Calculated properties

Q: What does r2SCAN give for the coincidence interface of Mo(110) with Si-terminated 3C-SiC(111) (matched at 6:5 surface cells, rotated by 19.5°, SiC strained by 2.3% and 0.2%) (remark: an idealized interface)?
A: The shortest distance between molybdenum and carbon atoms on opposite sides of the interface is 2.52 angstrom and the shortest distance between molybdenum and silicon atoms on opposite sides of the interface is 2.52 angstrom.